Calculated properties

With transition-state theory on r2SCAN+rVV10, we obtain for the reaction N-H* + Ru(tmm)(CO)3 → N-Ru(CO)3(tmm·H)* (Ru(tmm)(CO)3 = tricarbonyl(trimethylenemethane)ruthenium) at a full inhibitor layer of acetic acid (bound by AcOH + NH2* → C2H3O2* + NH3; 4.3 per nm²), less one molecule per cell, on amorphous Si3N4 film surface with NH2 and NH site densities of 4.3 and 4.3 nm⁻², respectively (1.16 nm² cell, gas at 10 Pa) (remark: not checked against measurements; from a constrained structure, not a true saddle; its edge-sharing tetrahedra may be unusually reactive; one patch of a glass that a learned potential made; the product can fall back, so it assumes a further step that takes 1 s; the slab has a lower form; the true top may be higher; with estimated vibrations) a log10 of the site-normalized net reaction rate in s⁻¹ at 150 °C, with competing channels neglected of -18.9, a log10 of the site-normalized net reaction rate in s⁻¹ at 250 °C, with competing channels neglected of -17.9 and a log10 of the site-normalized net reaction rate in s⁻¹ at 350 °C, with competing channels neglected of -17.2. With transition-state theory with Eckart tunneling on r2SCAN-D4//ωB97X-D3(BJ), we obtain for the gas-phase ligand exchange TaF5 + Al(CH3)3 → Ta(CH3)F4 + Al(CH3)2F (remark: not checked against measurements; in ωB97M-V at 300 °C it's limited by collisions, so only an upper bound; overstated, as the saddle lies below the reactants) a log10 k at 100 °C (high-pressure limit, k in cm³ molecule⁻¹ s⁻¹) of -9.5, a log10 k at 200 °C (high-pressure limit, k in cm³ molecule⁻¹ s⁻¹) of -9.5, a log10 k at 300 °C (high-pressure limit, k in cm³ molecule⁻¹ s⁻¹) of -9.5 and a log10 k at 400 °C (high-pressure limit, k in cm³ molecule⁻¹ s⁻¹) of -9.7. Calculations on a substitutional Pt impurity at the Hf site in ordered Hf0.5Zr0.5O2 [Pc] (net spin 1 μB at charge -1 and 0 μB at charge -2, in a metastable form at charge -1) with r2SCAN (remark: the host also self-traps holes; such barriers missed their lab check, and real ones can be far lower) yield an E_b (Marcus), hole capture, q = -2 of 0.03 eV. Calculations on B migration by the interstitial mechanism in Rh [Fm-3m] (path: the lowest for long-range travel) with PBEsol (remark: this method missed its lab check) yield a migration volume ΔV_m = ∂E_m/∂P of 3.0 Å3, a lowest slope of migration energy vs. tensile biaxial strain in the (111) plane among hop orientations of -182 meV/%, a maximum ∂E_m/∂ε_biax over orientations, (111) plane, tensile strain positive of -49 meV/% and a strain sensitivity of the diffusion (migration) barrier, ∂E_m/∂ε, uniaxial stress along [100], tension positive of -22 meV/%. Calculations on L12 Rh3V (r2SCAN structure) with HSE06 + Boltzmann transport with a constant mean free path (remark: not checked against measurements) yield a three-axis-averaged transverse orbital Δρ/ρ(0) at Bℓ = 100 T nm (ℓ the mean free path) of 0.44 %, a three-axis-averaged transverse orbital Δρ/ρ(0) at Bℓ = 1000 T nm (ℓ the mean free path) of 24 %, a longitudinal Lorentz-force magnetoresistance Δρ/ρ_0 (three-axis mean, B × mean free path = 100 T nm) of 0.056 % and a longitudinal Lorentz-force magnetoresistance Δρ/ρ_0 (three-axis mean, B × mean free path = 1000 T nm) of 1.4 %. Calculations on an S atom (bonded to H and C, and to Si of the surface) of intact adsorbed MeSH on Si(100)-p(2×2) (clean, buckled dimers) (coverage 0.85 per nm²) with HSE06 ΔSCF on r2SCAN+rVV10 geometries (remark: its lab check passed, but had no case like this; at best metastable, as a reacted form is lower) yield a S 2p3/2 binding energy (referenced to the vacuum level of the adsorbate-free surface, calibrated to one measured line) of 169.49 eV. With transition-state theory on r2SCAN+rVV10, we obtain for the reaction Ru(tmm)(CO)3 → C7H5O3Ru* + H* (by C-H scission; Ru(tmm)(CO)3 = tricarbonyl(trimethylenemethane)ruthenium) at a full inhibitor layer of isopropanol (bound by iPrOH → C3H7O* + ½ H2; 3.8 per nm²) on bare Ru(0001) (1.57 nm² cell, gas at 10 Pa) (remark: not checked against measurements; with estimated vibrations) a k_B T² d ln k/dT for the reaction from the adsorbed state at 250 °C of 0.61 eV, a log10 of the attempt frequency for reaction from the adsorbed state in s⁻¹ at 250 °C of 12.5, a log10 k_fwd (k_fwd in s⁻¹, adsorbed reactant) at 250 °C of 6.6, a log k_b (base 10, backward reaction, s⁻¹) at 250 °C of 4.9 and a log10 γ (γ = reaction probability per collision) at 250 °C of -7.3. Calculations on the reaction BH* → B* + H* (decomposition of an adsorbed fragment; the group's H moves to a surface Ge atom that is bonded to its site) bridging neighbouring atoms of two dimers in one row (Ge and Ge) on otherwise clean germanium (001)-(2×1) surface (2.56 nm² cell) with RPBE//r2SCAN+rVV10 (remark: not checked against measurements; other bonds change too; the surface rearranged as it relaxed) yield an E_rxn of 0.91 eV. With RPBE//rev-vdW-DF2, we obtain for the surface step Mo(CH3)I3* + H* → MoI3* + CH4* on the (110) face of molybdenum (remark: the path may rise further; only an estimate, as no saddle converged) an activation energy E_a (reference: reactants adsorbed separately) of 0.77 eV. With HISS, we obtain for a Si vacancy close to the SiO2/strained Si0.75Ge0.25(110) interface (in-plane lattice constant of Si) (4.5 Å into the Si0.75Ge0.25 from interface 2, at a site bonded to 1 Ge + 3 Si, Fermi level at the VBM of Si0.75Ge0.25, against Si) (remark: one site in one model; a nearby site is lower; a lower state of another sort isn't counted; not checked against measurements) a defect formation energy E_f for q = -2 of 5.88 eV. Calculations on an Al monovacancy complexed with interstitial H in wurtzite AlN [P63mc] (charge 0, Cs symmetry, local vibrational mode: the highest of 3, mainly a stretch of N-H) with r2SCAN (remark: the ground state's spin is unsure) yield a single-mode anharmonic fundamental ν_01 of 3184 1/cm, an anharmonic wavenumber of the first overtone of 6204 1/cm, an anharmonic fundamental frequency with H replaced by D of 2356 1/cm, a ν(H)/ν(D) (anharmonic) of 1.352 and a relative anharmonic shift from the harmonic wavenumber of -4.8 %. With harmonic transition-state theory on optB88-vdW//rev-vdW-DF2, we obtain for the reaction Co(tmeda)Cl2* → CoCl2* + tmeda* on Co(0001) (tmeda: tetramethylethylenediamine) (remark: the same calculation in rev-vdW-DF2 missed its lab check on barriers; a bond is so stretched that an adsorbate may be little more than its pieces; a lower path, on which other bonds change too, may exist; the barrier may be far too high, as the path may not begin at the reactant's lowest pose; it probably has a faster way to split; only an estimate, as no saddle converged) a log10 k_f(200 °C) in s⁻¹ of -7.4, a log10 k_f(300 °C) in s⁻¹ of -4.0 and a log10 k_f(400 °C) in s⁻¹ of -1.6. Calculations on an intermediate in the gas-phase exchange of ligands between Rh(CH2CHCH2)(CO)2 and Al(CH3)3 to give Rh(CH3)(CO)2 and Al(CH2CHCH2)(CH3)2 (singlet, with both the old and the new bonds) with ωB97X-D3(BJ) yield a ΔS with respect to the free reactants at 298 K and 1 bar of -189.5 J/(mol K), an internuclear distance R(Rh–Al) of the additional bond between the two reactant fragments of 2.70 Å, a Rh-Al MBO (additional reactant–reactant bond) of 0.22 and a Hirshfeld partial charge summed over the first reactant's atoms of 0.17 e. Calculations on a surface Al atom (bonded to 6 Ru and 2 Al, and to O of the adsorbate; 0.1 Å above the adsorbate-free surface's top heavy atom) beside intact adsorbed hexafluoroacetylacetone (enol) on clean (110) surface of RuAl (coverage 1.00 per nm²) with RPBE ΔSCF on r2SCAN+rVV10 geometries (remark: its lab check passed, but had no case like this) yield an Al 2p3/2 binding energy shift relative to the substrate peak of 0.72 eV. With ωB97M-V//ωB97X-D3(BJ), we obtain for gaseous Mo(OMe)3 (name: trimethoxomolybdenum) an energy of the optimised anion relative to the vertically formed anion of -0.10 eV. Calculations on a substitutional Ru impurity at the Hf site in baddeleyite-type HfO2 (charge -2) with r2SCAN yield a Hf Bader charge (one atom, 3.8 Å from the defect center) of 2.64 e and a Hf Bader charge (one atom, 3.9 Å from the defect center) of 2.61 e.